DFT results

DFT-r2SCAN predicts that a C-for-O substitution in β-gallium(III) oxide [C2/m, monoclinic] (O site surrounded by 3 Ga atoms averaging 1.87 Å away, m_tot(q = +5) = 1 μB, m_tot(q = +4) = 0 μB) (remark: it has rearranged away from the named sites; the same atoms are lower as another defect; an unsure charge correction; one charge would lose its carrier to a band; such energies were too low in their lab check) has a vertical emission energy for radiative capture of an electron by the defect in charge state +5 of 1.23 eV.

HISS predicts that interstitial Ti in monoclinic HfO2 [P21/c] (net spin 1 μB at charge +1 and 0 μB at charge 0) (remark: the spin is unsure; the host also self-traps holes; such values missed their lab check) has a vertical emission energy for recombination of a valence band hole with the defect in charge state 0 of 4.90 eV.